Simulation summary

Compound; Space group; System; observed; Method; Remark; Result
TaS2; -; Cl substituting for S (Cl_S) in a sheet, 1 out of 24; -; DFT (r2SCAN); -; work function φ 5.32 eV
Li2TaNbO6; R3; neutral Nb-on-Ta antisite, 40-atom cell, from the pure elements; -; DFT-PBEsol; -; ΔEf 0.54 eV
half-Heusler TaCoSb; -; -; -; DFT-PBE; -; "unit-cell parameter a 5.967 Å; ρ 11.31 g/cc; average nearest-neighbor distance ⟨dNN⟩ 2.584 Å; shortest interatomic distance 2.584 Å"
Si; -; neutral interstitial H (H_i), 32-atom cell, μi = μi(pure element); -; SCAN; doubtful: it includes the strain energy of another functional's geometry; ΔEf 1.64 eV
NiAgCu2; No. 11; (010) surface, 5.3 Å slab; -; r²SCAN+rVV10; -; work function φ 4.35 eV
beta-Sn; I41/amd; (110) surface, 6.3 Å film; -; DFT-PBE; -; "average nearest-neighbor distance ⟨dNN⟩ 3.033 Å; extent of the slab's atomic coordinates along the surface normal 4.075 Å; shortest interatomic distance 3.033 Å"
bcc K; -; (111) surface, 16.6 Å slab; -; DFT-PBE; doubtful: the k-mesh, or the interpolation on it, may be too coarse; density of states within about 0.2 eV of the Fermi energy 0.903 states/eV per atom
HfTaNbC3; I4mm; -; -; DFT-PBEsol; without LO-TO splitting; top zone-centre optical mode 646 cm-1
LaLuY2O6; No. 6; -; -; DFT-PBEsol; -; ΔE_mix vs. P2/m LaYO3 and P2/m LuYO3 2.232 meV/atom
Zr2AlN; P63/mmc; Ge substituting for Al, 25% Ge; -; DFT-PBE; -; "unit-cell parameter a 3.255 Å; unit-cell parameter c 14.28 Å; average nearest-neighbor distance at the 12-coordinate dopant site 3.068 Å; relative change in mean atomic volume -0.808 %"
rocksalt InP; No. 225; neutral In on the P site (In_P), 32-atom supercell; -; DFT-PBEsol; -; "mean outward NN displacement Δr around the defect 0.175 Å; maximum change in position of a host atom 0.175 Å"
VSnS4; P2/m; -; -; DFT (LDA); -; magnetization M 0.10 μ_B/atom
ordered SrHf0.5Zr0.5O3; No. 87; -; -; DFT-PBE; -; "ρ 6.404 g/cc; average nearest-neighbor distance ⟨dNN⟩ 2.195 Å; unit-cell parameter a 5.792 Å; unit-cell parameter c 8.364 Å; Zr–neighbour distance averaged over the 6 closest atoms 2.106 Å; Hf–neighbour distance averaged over the 6 closest atoms 2.087 Å"
Pd5Pt3Se8; No. 1; -; -; PET-OMat-S (machine-learned potential); -; "Hill shear modulus 26.27 GPa; modulus of elasticity (Hill average) 72.67 GPa; maximum phonon frequency at Γ (simulation cell) 255.7 cm-1; ΔE_mix vs. P42/m PdSe and P42/m PtSe -1.689 meV/atom"
Ga2AlP3; No. 2; neutral Al self-interstitial (Al_i), 24-atom cell, μi = μi(pure element); -; PBE+D3(BJ); doubtful: it includes the strain energy of another functional's geometry; ΔEf 1.73 eV
ordered Mg0.5Zn0.5O; No. 59; (010) surface, 4.2 Å slab; -; rigid-ion Morse (force field); -; surface formation energy 1.04 J m⁻²
Si2CSn; No. 160; neutral Sn vacancy defect (Vac_Sn), 28-atom supercell; -; DFT-PBE; -; "net spin magnetisation per cell 2 Bohr magnetons; maximum local spin moment 0.243 Bohr magnetons"
HfZr2N3; Cm; -; -; DFT (r2SCAN); -; "unit-cell parameter a 12.23 Å; unit-cell parameter b 3.172 Å; unit-cell parameter c 7.754 Å"
NiAg3; No. 221; (111) surface, 11.3 Å slab; -; DFT (r2SCAN); doubtful; density of states within about 0.2 eV of the Fermi energy 0.466 states/eV per atom
Cd2ZnS2Se; No. 119; (100) surface, 4.1 Å slab; -; vdW-DF-cx; -; EA 3.51 eV
Zr2CN; No. 12; (010) surface, 6.6 Å slab; -; RPBE; -; work function φ 2.50 eV
TlI; Cmcm; sheet, 4 layers; TlI (Cmcm): electron affinity 3 eV; HSE06@PBE; -; EA 2.81 eV
BaCd11; No. 141; -; -; SevenNet-0 (machine-learned potential); -; "elastic stiffness constant C44 7.15 GPa; VRH Poisson's ratio 0.426"
InSb; -; -; a = 6.48 Å (cubic), density 5.77 g/cm³ (300 K); DFT (LDA); -; "unit-cell parameter a 6.461 Å; ρ 5.826 g/cc; average nearest-neighbor distance ⟨dNN⟩ 2.798 Å; shortest interatomic distance 2.798 Å"